Calculated properties

scandium platinum bismuth antimonide Sc4Pt4BiSb3 (space group P-43m)
functional: DFT-PBEsol
volume: 21.3 Å³ per atom

CaBiAsO6 (space group P312)
functional: MACE-MPA-0 (machine-learned potential)
volume: 13.6 Å³ per atom